Simulation summary

According to DFT-HSE06, trigonal BaZn2N2 (P-3m1, No. 164) has a minimum optical phonon frequency ω_min at the Γ point (imaginary modes negative) of 92.13 1/cm.
At the HLE17 level, AgCuZn2 (P63/mmc) shows a DOS within ~0.2 eV of EF of 0.325 states/eV per atom.